First-principles data

Crystal, Symmetry, System, Method, Remark, E_surf [J m-2]
(11-20)-oriented trigonal W2TiSiC4 surface, P3m1, 8.0 Å film, r2SCAN+SOC, doubtful: it includes the strain energy of another functional's geometry, 1.97
(11-20)-oriented rhombohedral InGa3PAs3 surface, R3m, 4.0 Å film, SOGGA, doubtful: it includes the strain energy of another functional's geometry, 0.53
Pt3Cu2, P-3m1, "(10-10) surface, 7.0 Å film", BEEF-vdW, doubtful: it includes the strain energy of another functional's geometry, 1.85
VRhSb, F-43m, "(110) surface, 6.4 Å film", LDA, doubtful: it includes the strain energy of another functional's geometry, 1.66
(100)-oriented monoclinic BaVAs2O8 surface, C2/m, 8.2 Å film, CHGNet 0.3.0 (machine-learned potential), -, 0.60
(010)-oriented orthorhombic TaPd6Cu5 surface, Cmmm, 11.8 Å film, r2SCAN+SOC, doubtful: it includes the strain energy of another functional's geometry, 1.61
(110)-oriented monoclinic Nb2RuTe4 surface, C2/m, 10.6 Å film, HISS, doubtful: it includes the strain energy of another functional's geometry, 0.67
(010)-oriented monoclinic La2PdGe2 surface, C2/m, 4.4 Å film, rev-vdW-DF2, doubtful: it includes the strain energy of another functional's geometry, 1.24